First-principles data

| Compound | Symmetry | System | Method | Relative change in volume ΔV/V0 [%] |
|---|---|---|---|---|
| GeSi3C3 | R3m | pressurized to 2.5 GPa | r2SCAN | -1.980 |
| LaAlP2O6 | R-3m | at 15 GPa | HSE06 | -8.730 |